Simulation summary

a-InGaZnO$_{4}$, In atom (bonded to 6 O at 2.10 to 2.35 Å), defect-free, quenched sample 3 by LAK on r2SCAN geometries (remark: such values missed their lab check, which had only other elements; a learned potential made the glass) -> ¹¹⁵In C_Q 126 MHz